Relaxed structures from a DFT study of interstitial W in HfO2 (P21/c)

They can include metastable forms and reference structures, such as a clean host or a free molecule. Learned potentials proposed many of the starting structures, and made any amorphous part.

A periodic cell (Hf48O96W, charge +1, net moment 1 μB), relaxed in r2SCAN:
145
Lattice="-4.2421 10.3633 -5.2226 4.2421 10.3633 5.2226 11.0983 -5.1817 -5.2226" pbc="T T T"
Hf 7.765 7.565 -8.936
O 6.232 6.427 -7.979
O 6.661 3.916 -7.721
O 6.694 9.112 -7.733
O 3.589 6.608 -7.2
O 8.457 1.721 -7.007
O 8.495 6.907 -7.019
Hf 5.105 2.786 -6.756
Hf 5.182 7.929 -6.798
Hf -0.122 8.005 -6.776
Hf 7.305 0.202 -6.302
Hf 2.197 5.238 -6.346
Hf 7.332 5.387 -6.317
Hf 7.311 10.579 -6.311
O 3.887 9.473 -6.109
O 9.026 -0.87 -6.023
O 3.896 4.205 -5.96
O 9.033 4.317 -6.013
O -1.22 9.501 -6.003
O 9.033 9.496 -6.031
W 2.469 7.872 -5.949
O 10.857 -3.845 -5.353
O 5.783 6.493 -5.353
O 5.738 1.332 -5.336
O 10.838 1.33 -5.301
O 10.854 6.519 -5.323
O 0.746 6.593 -5.338
O 5.725 11.685 -5.338
O 10.859 11.692 -5.332
O 0.593 11.76 -5.321
O 6.236 3.854 -5.11
O 6.206 9.021 -5.114
O 1.106 9.137 -4.994
O 3.05 6.263 -4.56
O 8.037 0.856 -4.396
O 8.06 6.047 -4.406
O -2.184 11.24 -4.421
O 8.049 11.222 -4.419
O 2.958 11.275 -4.442
Hf 4.67 4.985 -4.151
Hf 9.755 -0.223 -4.118
Hf 9.775 4.97 -4.118
Hf 9.769 10.143 -4.133
Hf -0.496 10.159 -4.097
Hf 4.665 10.151 -4.12
Hf 9.783 15.317 -4.149
Hf 6.882 2.392 -3.712
Hf 11.986 2.37 -3.685
Hf 6.884 7.554 -3.708
Hf 11.985 7.56 -3.697
Hf 6.876 12.726 -3.716
Hf 11.986 12.734 -3.697
Hf 1.739 12.754 -3.694
Hf 1.686 7.599 -3.49
O 8.602 -1.757 -3.425
O 8.607 3.451 -3.43
O 3.424 3.559 -3.383
O -1.646 8.643 -3.387
O 8.6 8.637 -3.422
O -1.615 13.814 -3.41
O 3.452 13.836 -3.416
O 8.58 13.841 -3.415
O 3.438 8.729 -3.34
O 5.335 16.766 -2.77
O 5.293 1.267 -2.729
O 10.408 1.252 -2.708
O 0.138 6.404 -2.665
O 10.421 6.441 -2.726
O 5.303 6.455 -2.73
O 0.186 11.616 -2.711
O 5.292 11.602 -2.731
O 10.413 11.61 -2.73
O 0.681 3.916 -2.495
O 5.785 3.935 -2.511
O 10.91 3.92 -2.497
O 5.805 9.108 -2.503
O 10.908 9.1 -2.485
O 5.765 14.225 -2.537
O 0.684 14.286 -2.491
O 5.862 -1.276 -2.359
O 0.625 9.106 -2.41
O 2.515 1.712 -1.822
O 12.724 1.726 -1.787
O 7.614 1.768 -1.81
O 2.544 6.842 -1.762
O 7.614 6.916 -1.804
O 12.738 6.906 -1.824
O 2.494 12.071 -1.808
O 7.62 12.069 -1.832
O 2.49 17.223 -1.842
Hf -0.895 2.808 -1.523
Hf 9.354 2.813 -1.524
Hf 4.198 2.855 -1.526
Hf -0.932 7.977 -1.467
Hf 4.244 8.003 -1.51
Hf 9.331 7.987 -1.522
Hf 4.192 13.148 -1.532
Hf -0.894 13.168 -1.512
Hf 1.312 0.226 -1.099
Hf 6.401 0.364 -1.077
Hf 6.44 5.404 -1.097
Hf 11.567 5.392 -1.118
Hf 1.318 10.58 -1.056
Hf 6.441 10.589 -1.1
Hf 1.314 15.747 -1.084
Hf 1.299 5.375 -1.049
O 3.014 4.293 -0.766
O 8.161 4.322 -0.829
O 13.288 4.305 -0.822
O 3.031 9.476 -0.777
O 8.168 9.509 -0.809
O 3.057 14.682 -0.802
O 4.868 6.522 -0.107
O 9.997 6.505 -0.14
O 4.871 11.697 -0.117
O 0.235 3.846 0.115
O 10.477 3.842 0.1
O 5.361 3.877 0.109
O 0.238 9.026 0.147
O 5.369 9.034 0.107
O 10.46 9.022 0.147
O 0.25 14.215 0.12
O 5.354 14.209 0.113
O 0.251 19.388 0.113
O 12.331 6.056 0.726
O 2.053 6.036 0.834
O 7.192 6.068 0.788
O 2.074 11.241 0.817
O 7.203 11.265 0.788
O 2.097 16.441 0.793
Hf 3.782 4.967 1.1
Hf 8.89 4.951 1.067
Hf 3.785 10.14 1.094
Hf 8.891 10.167 1.073
Hf 3.781 15.322 1.097
Hf 5.985 7.544 1.501
Hf 11.141 7.49 1.465
Hf 6.001 12.74 1.529
O 2.615 8.632 1.808
O 7.733 8.655 1.79
O 2.609 13.844 1.802
O 4.426 6.437 2.497
O 4.433 11.623 2.49
O 4.934 9.104 2.719
Hf 3.356 7.981 3.698

A periodic cell (Hf48O96W), relaxed in r2SCAN:
145
Lattice="-4.2421 10.3633 -5.2226 4.2421 10.3633 5.2226 11.0983 -5.1817 -5.2226" pbc="T T T"
Hf 7.726 7.57 -8.875
O 6.113 6.448 -7.932
O 6.552 3.874 -7.702
O 6.666 9.13 -7.724
O 8.543 1.708 -7.051
O 3.343 6.935 -7.01
O 8.36 7.145 -6.835
Hf 0.024 7.957 -6.81
Hf 5.045 2.771 -6.739
Hf 5.099 7.985 -6.739
Hf 2.255 10.568 -6.384
Hf 7.349 0.23 -6.321
Hf 2.206 5.376 -6.328
Hf 7.139 5.352 -6.261
Hf 7.297 10.599 -6.295
O 3.922 4.321 -6.054
O 3.977 9.539 -6.075
O 9.06 -0.868 -6.025
O -1.187 9.447 -6.044
O 9.083 9.643 -6.048
O 8.831 4.136 -5.927
O 10.576 6.356 -5.595
O 5.751 1.31 -5.359
O 0.615 6.483 -5.364
O 0.693 11.686 -5.419
O 10.91 -3.862 -5.293
O 10.891 1.314 -5.308
O 5.627 6.562 -5.275
O 1.241 8.942 -5.252
O 5.731 11.711 -5.319
O 10.878 11.708 -5.312
O 6.15 3.808 -5.077
O 6.261 9.044 -5.111
O 8.057 0.865 -4.412
O 2.91 5.951 -4.41
O 7.978 5.989 -4.366
O 2.933 11.192 -4.427
O 8.029 11.22 -4.374
Hf -0.243 10.121 -4.312
O -2.076 11.228 -4.256
Hf 9.784 -0.207 -4.13
Hf 9.728 4.945 -4.103
Hf 4.641 4.954 -4.103
Hf 4.664 10.133 -4.135
Hf 9.764 10.165 -4.124
Hf 9.762 15.31 -4.105
Hf 1.799 7.514 -3.751
Hf 6.871 2.37 -3.709
Hf 11.991 2.366 -3.688
Hf 6.865 7.551 -3.699
Hf 12.043 7.597 -3.651
Hf 1.797 12.738 -3.723
Hf 6.841 12.737 -3.691
Hf 11.996 12.752 -3.652
O 3.562 8.558 -3.484
O 8.615 8.62 -3.455
O 8.609 -1.732 -3.44
O 3.473 3.42 -3.415
O 8.586 3.447 -3.391
O 3.495 13.815 -3.432
O 8.553 13.802 -3.438
O -1.639 13.853 -3.416
O -1.644 8.807 -3.309
O 5.314 1.251 -2.765
O 10.443 6.456 -2.783
O 0.179 11.693 -2.832
O 5.313 16.801 -2.758
O 10.414 1.269 -2.708
O 0.214 6.422 -2.726
O 5.31 6.414 -2.695
O 0.927 9.029 -2.652
O 5.266 11.602 -2.711
O 10.431 11.623 -2.726
O 5.811 -1.248 -2.573
O 0.7 3.913 -2.48
O 5.792 3.912 -2.488
O 10.895 3.941 -2.491
O 5.804 9.099 -2.487
O 10.922 9.126 -2.504
O 5.771 14.28 -2.495
O 0.715 14.367 -2.52
W -1.575 10.636 -2.137
O 2.493 1.698 -1.759
O 7.622 1.742 -1.806
O 12.71 1.77 -1.771
O 2.532 6.864 -1.821
O 7.62 6.918 -1.794
O 12.746 6.922 -1.775
O 2.457 12.084 -1.82
O 7.567 12.082 -1.792
O 2.523 17.259 -1.831
Hf -0.849 2.804 -1.485
Hf 4.226 2.804 -1.533
Hf 9.342 2.815 -1.512
Hf -0.781 8.007 -1.539
Hf 4.211 7.984 -1.53
Hf 9.341 7.997 -1.544
Hf 4.185 13.152 -1.517
Hf -0.884 13.318 -1.537
Hf 1.23 10.51 -1.169
Hf 1.328 0.18 -1.066
Hf 1.348 5.395 -1.08
Hf 6.442 5.402 -1.092
Hf 11.565 5.397 -1.091
Hf 6.411 10.567 -1.081
Hf 1.349 15.804 -1.084
O 3.06 4.306 -0.801
O 8.163 4.324 -0.814
O 13.299 4.339 -0.803
O 3.015 9.47 -0.815
O 8.158 9.505 -0.839
O 3.028 14.667 -0.788
O 4.873 6.523 -0.106
O 9.991 6.513 -0.147
O 4.832 11.689 -0.101
O 0.263 3.828 0.135
O 5.365 3.842 0.105
O 10.475 3.855 0.111
O 0.243 9.012 0.134
O 5.326 9.04 0.125
O 10.482 9.019 0.077
O 0.251 14.153 0.117
O 5.349 14.183 0.119
O 0.27 19.401 0.146
O 7.175 6.05 0.808
O 12.289 6.032 0.818
O 2.096 6.067 0.817
O 1.959 11.244 0.759
O 7.166 11.217 0.814
O 2.112 16.477 0.802
Hf 3.814 4.984 1.082
Hf 8.9 4.971 1.075
Hf 8.91 10.145 1.051
Hf 3.726 10.16 1.063
Hf 3.813 15.336 1.09
Hf 5.997 7.569 1.513
Hf 11.137 7.564 1.497
Hf 5.988 12.715 1.535
O 7.731 8.634 1.772
O 2.6 8.659 1.82
O 2.629 13.842 1.84
O 4.423 6.481 2.506
O 4.406 11.613 2.513
O 4.927 9.126 2.741
Hf 3.354 7.993 3.713
